Calculated properties

BiMe3 adsorbed on bare Cu(111), associative (non-dissociative) adsorption at 1.14 nm⁻² by vdW-DF2 → length of the shortest adsorbate-to-surface Bi-Cu bond 2.85 Å